{"compound": "WTa₃SiB₄", "space_group": "Pmmn", "method": "r²SCAN", "net moment [μB/atom]": 0.00}
{"compound": "NdNaSe₂", "space_group": "R3̄m", "method": "r2SCAN+rVV10", "density [g/cm³]": 5.02, "energy above competing phases [meV/atom]": -75}
{"compound": "AlPO₇NH₃S (011̄1) surface", "space_group": "P3", "method": "r2SCAN+rVV10", "surface energy [J/m2]": 0.70}
{"compound": "ordered PtGe₀.₅Si₀.₅", "space_group": "Pmn2₁", "system": "H in an interstitial position", "method": "r²SCAN", "binding energy of one added H atom [eV]": -1.36, "volume that one added H atom takes up [Å³]": 7.7, "change of the cell's net moment with one H atom added [μB]": 0.00}